1. sodium tetrathioarsenate (Na3AsS4) (P-42_1c), +2.4% biaxial strain in the (100) plane: MACE-MPA-0 (machine-learned potential) energy relative to the unstrained cell 3.600 meV/atom, mean in-plane stress, positive in tension 1.014 GPa